amorphous SiO2 with 4.1 OH per nm², reaction O-H* + Hf(NMe2)4 → O-Hf(NMe2)3* + HNMe2 (Hf(NMe2)4 = tetrakis(dimethylamido)hafnium) at a full inhibitor layer of pivalic acid (bound by tBuCOOH + OH* → C5H9O2* + H2O; 2.8 per nm²), 1.45 nm² cell; rev-vdW-DF2//r²SCAN+rVV10 (remark: not checked against measurements; an unconfirmed saddle; one patch of a glass that a learned potential made; the slab has a lower form); ΔETS (vs. separated reactants) -0.05 eV; ETS − EIS, with the adsorbed state as initial state (IS) 0.66 eV